At the HSE level, ThSiO4 in I41/amd shows an electronic permittivity of 3.36, a refractive index of 1.83, a birefringence of 0.059, a reflectance below the gap of 0.087 and an electronic polarisability of 8.51 Å³ per formula unit. In the lab, it shows a refractive index of 1.8 (tetragonal, single value listed). According to r2SCAN + spin-orbit coupling, In2Te2S in No. 109 has a undoped Seebeck coefficient (900 K) of 213 μV/K. At the r²SCAN level, Cs3(B12H12)I in No. 166 (remark: without LO-TO splitting) shows a top optical phonon of 2581 cm⁻¹. According to r²SCAN, CaB2S4 in Cccm has a static permittivity of 8.7. According to HSE, NaTl3Cu4Te2O12 in No. 12 has an electronic permittivity of 4.54, a refractive index of 2.13, a birefringence of 0.180, a reflectance below the gap of 0.131 and an electronic polarisability of 39.9 Å³ per formula unit. At the HSE06 + spin-orbit coupling level, electrons in NaScGe2O6 in C2/c shows a Seebeck coefficient at 300 K (doping 1e+18 per cm³) of -396 μV/K, a Seebeck coefficient at 300 K (doping 1e+19 per cm³) of -206 μV/K and a Seebeck coefficient at 300 K (doping 1e+20 per cm³) of -66 μV/K. At the HSE06 + spin-orbit coupling level, holes in BaSr2GaO4F in I4/mcm shows a Seebeck coefficient at 300 K (doping 1e+18 per cm³) of 708 μV/K, a Seebeck coefficient at 300 K (doping 1e+19 per cm³) of 510 μV/K, a Seebeck coefficient at 300 K (doping 1e+20 per cm³) of 313 μV/K and a Seebeck coefficient at 300 K (doping 1e+21 per cm³) of 130 μV/K. At the r2SCAN + spin-orbit coupling level, hole carriers in Ba3In2O5Se in No. 123 (remark: The undoped crystal's own electrons and holes change the coefficient by 10 μV/K or more up to 10¹⁹ per cm³ at 900 K, and the second set's often at heavier doping and lower temperature too. Those values hang on the gap, and on giving electrons and holes the same relaxation time. r2SCAN usually makes a gap too narrow. HSE06 gives these bands a gap of 1.31 eV) shows a Seebeck coefficient at 600 K (doping 1e+18 per cm³) of 626 μV/K, a Seebeck coefficient at 600 K (doping 1e+19 per cm³) of 431 μV/K, a Seebeck coefficient at 600 K (doping 1e+20 per cm³) of 241 μV/K and a Seebeck coefficient at 600 K (doping 1e+21 per cm³) of 109 μV/K. According to r2SCAN+rVV10, In2GeTe4 in No. 121 (remark: has imaginary modes) has a most imaginary phonon frequency of -24 cm-1. At the r²SCAN level, NaTbS2 in No. 166 (at 600 K) shows a lattice thermal conductivity (a) of 2.4 W/(m K), a lattice thermal conductivity (b) of 2.4 W/(m K) and a lattice thermal conductivity (c) of 1.0 W/(m K). At the r²SCAN level, TmRuSi in No. 62 shows a rms displacement at 298 K (Tm, a) of 0.075 Å, a rms displacement at 298 K (Tm, b) of 0.073 Å, a rms displacement at 298 K (Tm, c) of 0.072 Å, a rms displacement at 298 K (Ru, a) of 0.065 Å, a rms displacement at 298 K (Ru, b) of 0.065 Å and a rms displacement at 298 K (Ru, c) of 0.071 Å. At the r2SCAN+rVV10 level, KLiThSe3 in No. 63 (at 300 K) shows a lattice thermal conductivity (a) of 2.6 W/(m K), a lattice thermal conductivity (b) of 0.46 W/(m K) and a lattice thermal conductivity (c) of 1.7 W/(m K). At the r2SCAN+rVV10 level, Na(H3PO4)(HSO4) in P21 shows a rms displacement along one axis at 0 K (Na) of 0.071 Å, a rms displacement along one axis at 0 K (H) of 0.132 Å, a rms displacement along one axis at 0 K (P) of 0.050 Å, a rms displacement along one axis at 0 K (S) of 0.048 Å and a rms displacement along one axis at 0 K (O) of 0.070 Å. According to r²SCAN, Rh3Tl2S2 in R-3m has a resistivity rise at 300 K of 0.35 % per K, a resistivity at 77 K of 17 μΩ cm, a resistivity of 8nm wire along best of three axes at 300 K of 91 μΩ cm, a current weighted mean free path at 300 K of 2.5 nm, a Drude lifetime at 300 K of 6.1 fs and an electronic thermal conductivity by Wiedemann Franz at 300 K of 8.1 W/(m K). According to r2SCAN+rVV10, RbSmSe2 in No. 166 has a mean on site force constant (Rb) of 36 N/m, a mean on site force constant (Sm) of 114 N/m and a mean on site force constant (Se) of 83 N/m. According to r²SCAN, SmCuO2 in No. 166 (at 600 K) has a frequency below which heat is carried (50%) of 42 cm-1 and a frequency below which heat is carried (90%) of 145 cm-1.